| formula | space group | system | theory | remark | activation energy of diffusion with equilibrium vacancies (Rh-rich) [eV] | activation energy of diffusion with equilibrium vacancies (Al-rich) [eV] |
|---|---|---|---|---|---|---|
| Al1 Rh1 | No. 221 | vacancy-assisted La migration, at a Rh lattice site with a paired Rh vacancy, rich limits bounded by the pure elements or by spontaneously forming vacancies, no competing compounds included | RPBE on r²SCAN geometries | the same calculation in r2SCAN missed its lab check; may not be converged with the cell's size; an upper bound; diffusion in real samples may be far faster | 4.12 | 2.54 |